Computed values

HISS run on a Si dangling bond (backed by two N and one O) near the interface of Si4O5N2 on Si(001), 1.9 Å into the amorphous Si4O5N2 from interface 1, total charge 0, reaction: Si• + H2O → Si-OH + H (remark: one path at one site in one model; an end point may not be fully relaxed; more than one step, with one saddle converged; the path dips below its start; not checked against measurements) finished: forward reaction barrier = 0.73 eV
DFT-r2SCAN run on V_O near the Al2O3/Al0.25Ga0.75N(0001) interface, 2.7 Å into the amorphous Al2O3 from interface 1, the Ga face, (0001), of Al0.25Ga0.75N against Al2O3, total charge +1, reaction: H in the O vacancy → the vacancy + H on a nearby anion (remark: one path at one site in one model; not checked against measurements) finished: forward reaction barrier = 2.40 eV, E_TS − E_FS = 0.21 eV, reaction energy, ΔE = 2.20 eV
HISS run on a regular O atom near the interface of amorphous HfO2 on amorphous In3GaZn2O8, 2.5 Å into the amorphous In3GaZn2O8 from interface 1, total charge +1, reaction: O-H → H on another O, sought towards the channel's middle (remark: one path at one site in one model; not checked against measurements) finished: forward reaction barrier = 0.32 eV, E_TS − E_FS = 0.87 eV, reaction energy, ΔE = -0.55 eV
DFT-r2SCAN run on normal O site near the interface of an amorphous Al2O3 film on amorphous InGaZn4O7, 3.0 Å into the amorphous Al2O3 from interface 1, total charge +1, reaction: O-H → H on another O, sought towards the channel's middle (remark: one path at one site in one model; not checked against measurements) finished: forward reaction barrier = 0.32 eV, E_TS − E_FS = 1.62 eV, reaction energy, ΔE = -1.31 eV
DFT-HSE06 run on an O dangling bond (backed by one Si) near the interface of SiO2 on Si(001) (model 2), 3.4 Å into the amorphous SiO2 from interface 2, total charge 0, reaction: O-H → bare O + H in a nearby bond (remark: one path at one site in one model; an end point may not be fully relaxed; not checked against measurements) finished: forward reaction barrier = 3.72 eV
HISS run on near-interface Si dangling bond with three Si back-bonds at HfSiO4/Si(001), 0.5 Å into the Si from interface 2, the lower (001) face of Si against HfSiO4, total charge +1, reaction: Si-H + H on an anion → bare Si + H2 (remark: one path at one site in one model; the H2 is bound to the site; the reactants have a lower arrangement; the same calculation in HSE06 missed its lab check) finished: forward reaction barrier = 1.31 eV, reaction energy, ΔE = 1.22 eV
DFT-r2SCAN run on normal O site near the interface of an amorphous Al2O3 film on amorphous In3GaZn2O8, 5.2 Å into the amorphous Al2O3 from interface 1, total charge +1, reaction: O-H → H on another O, sought towards the channel's middle (remark: one path at one site in one model; not checked against measurements) finished: forward reaction barrier = 0.48 eV, E_TS − E_FS = 0.67 eV, reaction energy, ΔE = -0.20 eV
RPBE run on an O vacancy near the interface of amorphous SiO2 on amorphous InGaZnO4 (model 2), 2.3 Å into the amorphous InGaZnO4 from interface 1, total charge 0, reaction: the O vacancy + H2 → 2 H on its cations (remark: one path at one site in one model; not checked against measurements) finished: forward reaction barrier = 0.93 eV, E_TS − E_FS = 1.46 eV, reaction energy, ΔE = -0.53 eV
DFT-HSE06 run on near-interface N dangling bond with mixed back bonds (two Si, one Al) for Si3N4 on polar-oriented Al0.25Ga0.75N, 1.2 Å into the amorphous Si3N4 from interface 1, the metal face, (0001), of Al0.25Ga0.75N against Si3N4, total charge +1, reaction: N-H + H on an anion → bare N + H2 (remark: one path at one site in one model; an end point may not be fully relaxed; more than one step, with one saddle converged; a lower spin state wasn't relaxed; not checked against measurements) finished: forward reaction barrier = 4.98 eV
DFT-r2SCAN run on O-vacancy defect near the interface of an amorphous Al2O3 film on amorphous InGaZnO4, 0.2 Å into the amorphous InGaZnO4 from interface 1, total charge +2, reaction: H in the O vacancy + H on a nearby anion → the vacancy + H2 (remark: one path at one site in one model; not checked against measurements) finished: forward reaction barrier = 1.46 eV, E_TS − E_FS = 0.67 eV, reaction energy, ΔE = 0.78 eV
DFT-HSE06 run on O vacancy near the interface of monoclinic HfO2 with its (001) face on amorphous SiO2, 6.0 Å into the amorphous SiO2 from interface 1, total charge 0, reaction: Si-Si + a free H atom → Si• + H-Si, or a bridge of H (remark: one path at one site in one model; not checked against measurements) finished: forward reaction barrier = 0.09 eV, E_TS − E_FS = 0.68 eV, reaction energy, ΔE = -0.60 eV
HISS run on V_O near the a-Al2O3/β-Ga2O3(-201) interface, 0.7 Å into the amorphous Al2O3 from interface 2, total charge 0, reaction: the O vacancy + H2 → 2 H on its cations (remark: one path at one site in one model; not checked against measurements) finished: forward reaction barrier = 0.33 eV, E_TS − E_FS = 2.26 eV, reaction energy, ΔE = -1.93 eV
RPBE run on As dangling-bond defect (two Ga back bonds) in the near-interface region of the Al2O3/GaAs(001) stack with As-terminated GaAs, 0.7 Å into the GaAs from interface 1, the upper As-terminated (001) face of GaAs against Al2O3, total charge 0, reaction: As• + H2 → As-H + H (remark: one path at one site in one model; a route with other bond changes is lower; the released atom ends up bonded, not free; not checked against measurements) finished: forward reaction barrier = 0.48 eV
DFT-HSE06 run on an N dangling bond (backed by three Ga) near the interface of Al2O3 on GaN(0001), 1.1 Å into the GaN from interface 2, the N face, (000-1), of GaN against Al2O3, total charge 0, reaction: N• + H2 → N-H + H (remark: one path at one site in one model; the start was held apart, and is no minimum; the released atom ends up bonded, not free; a doubtful saddle; no saddle lies above both ends; not checked against measurements) finished: forward reaction barrier = 0.00 eV
RPBE run on a regular Zr-O bond near the interface of amorphous ZrO2 on amorphous SiO2, 2.1 Å into the amorphous ZrO2 from interface 1, total charge 0, reaction: Zr-O + H2 → Zr-H + H-O (remark: one path at one site in one model; not checked against measurements) finished: forward reaction barrier = 2.26 eV, E_TS − E_FS = 0.33 eV, reaction energy, ΔE = 1.93 eV
DFT-r2SCAN run on V_O near the a-SiO2/β-Ga2O3(-201) interface, 1.0 Å into the β-Ga2O3 from interface 1, total charge +1, reaction: H in the O vacancy → the vacancy + H on a nearby anion (remark: one path at one site in one model; not checked against measurements) finished: forward reaction barrier = 1.69 eV, E_TS − E_FS = 2.40 eV, reaction energy, ΔE = -0.72 eV